Simulation summary

Calculations on the reaction GeH2(g) → GeH2* (addition to dangling bonds; the Ge atom bridges the two sites) at the two atoms of the upper terrace's last dimer (bare Si and bare Si) on clean Si(001)-2×1 with rebonded SB steps (4.73 nm² cell) with r2SCAN+rVV10 (remark: this method missed its lab check on barriers; no saddle was found; the steps were kept buckled, though a level form with spins is lower in some methods) yield an activation barrier (from the start of the path) of 0.00 eV.
With rev-vdW-DF2//r2SCAN+rVV10, we obtain for the etch step (*O)3Si(NH2) + HF(g) + H2O(g) → (*O)2SiF(NH2) + *OH + H2O(g) (HF breaking the Si-O back bond, with H2O as the proton's relay) on (101)-oriented α-cristobalite SiO2 with 4.9 single surface silanol groups per square nanometer (1.63 nm² cell) (remark: r2SCAN+rVV10 missed its lab check on barriers) an activation barrier (from the adsorbed state) of 1.11 eV, a transition-state energy (relative to the separated reactants) of -0.13 eV and a reverse barrier (from the adsorbed products) of 0.01 eV.